Calculated properties

DFT (r2SCAN) gives La2OS2 (space group Pnma) (remark: without LO-TO splitting) a highest optical phonon frequency at Γ of 473 cm⁻¹.
r2SCAN+rVV10 gives In3ZrF7 (indium zirconium fluoride) (space group P1) (remark: without LO-TO splitting) a highest optical phonon frequency at Γ of 565 cm⁻¹.
r2SCAN+U predicts that manganese trifluoride (space group C2/c) (remark: without LO-TO splitting) has a highest optical phonon frequency at Γ of 588 cm⁻¹.
r2SCAN+rVV10 predicts that MgHgTe2 (space group P3m1) (remark: without LO-TO splitting) has a highest optical phonon frequency at Γ of 248 cm⁻¹.
DFT (r2SCAN) predicts that BaInNbO5 (barium indium niobium oxide) (space group C2/c) (remark: has imaginary modes; without LO-TO splitting) has a highest optical phonon frequency at Γ of 838 cm⁻¹.
r2SCAN+U gives hematophanite (Fe3Pb4O8Cl) (remark: has imaginary modes; without LO-TO splitting) a highest optical phonon frequency at Γ of 688 cm⁻¹.
DFT (r2SCAN) predicts that Cu2CaSiS4 (space group I-42m) (remark: without LO-TO splitting) has a highest optical phonon frequency at Γ of 515 cm⁻¹.
DFT (r2SCAN) gives Ba2AuInO4 (barium gold indium oxide) (space group P4/mmm) (remark: without LO-TO splitting) a highest optical phonon frequency at Γ of 661 cm⁻¹.